First-principles data

Within r²SCAN, tetragonal Ba<sub>4</sub>Hf<sub>3</sub>Nb<sub>4</sub>O<sub>15</sub> [P4/mmm, tetragonal] is found to have a ΔH<sub>f</sub> of -3.25 eV per atom.
Within LDA, hexagonal Zr<sub>5</sub>Sn<sub>4</sub> [P6<sub>3</sub>/mcm, hexagonal] is found to have an incompressibility of 122 GPa.
Within r²SCAN, hexagonal Ce<sub>3</sub>SbN [P6<sub>3</sub>/mmc, hexagonal] is found to have a ρ of 7.68 g cm⁻³, an energy of cohesion of 5.06 eV per atom and a N(E<sub>F</sub>) of 1.19 per eV per atom.
Within r2SCAN+rVV10, the (10-12) surface of LiPtBi [P63/mmc] is found to have a workfunction of 4.04 eV.